Calculated properties

optB88-vdW predicts that HgAsP (11-20) in R3m, #160 (5.2 Å thick) has a computed band gap of 0.9 eV.

PBEsol predicts that Ti2WB2 in P4/mbm, #127 has an elastic constant C33 of 423.5 GPa, an elastic constant C44 of 187.4 GPa, a Poisson's ratio (Hill average) of 0.208, a longitudinal speed of sound in a polycrystal of 7.376 km/s, a transverse speed of sound in a polycrystal of 4.481 km/s and an elastic Debye temperature of 657.4 K.

HSE06 gives ZrBi (001) in P213, #198 (5.8 Å thick) (remark: doubtful) a work function of 4.4 eV.

WC gives Pt substituting for Ga (3-fold site) in FeGa3 in P42/mnm (8.33% Pt) (remark: doubtful: the moment doesn't fit the electron count, so bands are partly filled on this k-mesh) a net spin moment of the cell of 3.5 μB and a largest spin moment on one atom of 1.054 μB.